{"formula": "bare non-crystalline InGaZnO₄", "case": "one impact of a neutral 25 eV Ar atom, impacting along the normal, with in-plane distances of 0.86 Å from O (2.0 Å below the surface top) and 1.02 Å from Zn (2.0 Å below the surface top), at 0 K", "xc": "r²SCAN molecular dynamics", "remark": "one trajectory, not a mean; a learned potential made the glass", "largest recoil energy imparted to any one indium atom of the target [eV]": 1.71, "largest recoil energy imparted to any one gallium atom of the target [eV]": 1.85, "largest recoil energy imparted to any one zinc atom of the target [eV]": 8.61}